Computed values

compound & system & functional & remark & out-of-plane IR intensity per cell [km/mol] \\
\hline
α-cristobalite SiO$_{2}$(101) surface with 4.9 single silanol groups per nm² & band of the bend of OH bonded to Si (the 2nd highest in wavenumber of 3 such; one mode per cell) at the reacting site after the step O-H* + Si(nPr)(OMe)3 → O-Si(OMe)3* + C3H8, cell area 1.6 nm² & r2SCAN+rVV10 & not checked against measurements; the product may have lower forms & 10 \\
(2×1)-reconstructed Si(100) surface with each dimer capped by one NH$_{2}$ and one H and all NH$_{2}$ on the same side of the row & band of the rock of NH2 bonded to Si (2 modes per cell) at the reacting site after the step N-H* + SiMe3(NMe2) → N-SiMe3* + HNMe2, cell area 1.2 nm² & rev-vdW-DF2 & not checked against measurements; the product may have lower forms & 0.6 \\